* reactant complex of the gas-phase oxygen transfer Ir(EtCp)(CO) + N2O → IrO(EtCp)(CO) + N2, triplet electronic state: ωB97X-D3(BJ) N–O distance (bond broken in the reaction) 1.23 Å, N-O MBO (bond broken on reaction) 1.55, separation of the iridium and oxygen atoms between which the reaction forms a bond 3.36 Å, bond order (Mayer) of the Ir–O bond formed on going from reactants to products 0.07